1L Al2SeTe2 (α-In2Se3 prototype, bottom→top Te-Al-Se-Al-Te), homogeneous switching at fixed lattice constants, s = 0 with the fourfold metal on the lower side and the sixfold on the upper, s the path length over all atoms
functional: r2SCAN+rVV10
remark: not checked against measurements
electrostatic potential step at s = 0.31 Å (vacuum above minus below): -1.50 V
electrostatic potential step at s = 0.6 Å (vacuum above minus below): -1.38 V
electrostatic potential step at s = 0.88 Å (vacuum above minus below): -1.20 V
electrostatic potential step at s = 1.17 Å (vacuum above minus below): -0.95 V
electrostatic potential step at s = 1.46 Å (vacuum above minus below): -0.68 V
electrostatic potential step at s = 1.75 Å (vacuum above minus below): -0.43 V